Calculated properties

1. tetragonal Y₂Ti₂Ge₂N (I4/mmm, tetragonal): r2SCAN magnetic moment 0.2 μB per atom
2. tetragonal In₄SbAs₂P (P4̄2m, tetragonal): r2SCAN magnetic moment 0.0 μB per atom
3. hexagonal HfBeSi (P6₃/mmc, hexagonal): r2SCAN magnetic moment 0.0 μB per atom
4. Al2VS4 (Pnma): r²SCAN+rVV10 magnetic moment 0.0 μB per atom
5. tetragonal MnFe₃N₄ (P4̄m2, tetragonal): r2SCAN magnetic moment 0.1 μB per atom
6. AlB11C3N10 (Aem2): r2SCAN magnetic moment 0.0 μB per atom
7. monoclinic lead aluminate (Cm, monoclinic): r2SCAN magnetic moment 0.0 μB per atom
8. triclinic SrNbO₃ (P1̄, triclinic): r2SCAN magnetic moment 0.0 μB per atom
9. hexagonal MnCo₆B₃ (P6₃mc, hexagonal): r2SCAN magnetic moment 1.1 μB per atom
10. Ca2YAu2O4Cl (P-3m1): r2SCAN magnetic moment 0.0 μB per atom
11. triclinic SnMoO₄F₂ (P1̄, triclinic): r²SCAN+rVV10 magnetic moment 0.0 μB per atom
12. monoclinic LiYH₄ (P2/c, monoclinic): r2SCAN magnetic moment 0.0 μB per atom